Q: What does DFT (PBEsol) give for the (010) surface of KGa (Pnma) (8.9 Å film)?
A: The ionization energy is 2.5 eV.

Q: What does DFT (PBEsol) give for tetragonal SeTe4Zn5 (100) (I-4m2) (6.4 Å thick)?
A: The ionization energy is 5.2 eV.

Q: What does GAM give for the (10-10) surface of CsInBr3 (R-3) (7.0 Å film)?
A: The ionization energy is 4.8 eV.

Task: estimate the hybrid DFT (HSE06) result for monoclinic Gd2OS2 (110) (P21/c) (10.6 Å thick).
Answer: ionization energy 5.2 eV

Q: What does HISS give for orthorhombic InNa5O4 (010) (Pmmn) (7.6 Å thick)?
A: The ionization energy is 4.9 eV.

Q: What does rev-vdW-DF2 give for a sheet of Pt3PdS8 (R-3m) (2 layers)?
A: The ionization energy is 6.1 eV.

Q: What does hybrid DFT (HSE06) give for monoclinic Bi3CuO6 (110) (P2/m) (6.3 Å thick)?
A: The ionization energy is 5.9 eV.

Task: estimate the DFT (PBEsol) result for cubic AtH4N (110) (P-43m) (15.4 Å thick).
Answer: ionization energy 4.9 eV